First-principles data

formula, symmetry, system, theory, remark, result
SbSeCl, P2₁/m, "ultrathin sheet, 3-layer slab", PBEsol+D3(BJ), -, theoretical smallest direct gap 1.139 eV
Cd₅SSe₃Te, Cm, -, HSE, -, lattice constant a 7.560 Å; lattice constant b 4.365 Å; lattice constant c 18.03 Å
YHf₂Zr₃N₆, C2/m, "(100) surface, 6.9 Å thick", HSE, -, theoretical band gap 0.00 eV
Ga₂SiS, I4̄2d, "(110) surface, 5.9 Å thick", GGA-PBEsol, -, surface energy 0.78 J/m2
In₂GaPSb₂, I4̄m2, "(100) surface, 4.4 Å thick", DFT-LDA, -, electron affinity 4.00 eV
Ta5W, Cmmm, "(010) surface, 13.8 Å film", HISS, -, theoretical band gap 0.00 eV
gamma2-Mn₅Al₈, -, "Pd_Mn center (next to 6 Al and 6 Mn), sublattice concentration 1/10", rVV10, -, density of states within about 0.4 eV of the Fermi level 0.781 states/eV per atom; spin polarisation near the Fermi level -10.99 %; net spin moment of the cell 18.05 μB; largest spin moment on one atom 2.437 μB
Sr2ScSbO6, -, "(010) film, about 11 Å thick, with S for the outermost O", HSE, -, ionization potential 7.09 eV
Sc₂HfP₂, P4/mbm, "(100) surface, 13.8 Å thick", MACE-MPA-0 (machine-learned potential), -, surface energy 1.86 J/m2
AuCu₇Sn₈, P2/m, "V_Cu⁰ center (site 4 of 5), 32-atom simulation cell, with respect to the elemental phases", r²SCAN, -, formation energy 0.53 eV
CeCu2Si2, I4/mmm, "(100) surface, 6.0 Å film", r²SCAN, -, surface energy 1.75 J/m2
Ba₃HfFe₂O₉, P3̄m1, "Oᵢ⁰ center, 30-atom simulation cell, with respect to the elemental phases", GGA-PBEsol, doubtful: two programs disagree under PBEsol, formation energy 1.31 eV